Q: What does DFT (r2SCAN) give for Al5P4Sb (Imm2)?
A: The calculated smallest direct gap is 0.855 eV.